DFT results

At the HSE06 level, Ag₂MnSeO₆ (R3) (with the lattice vectors of Ag₂MnTeO₆) shows a calculated electronic band gap of 1.8 eV.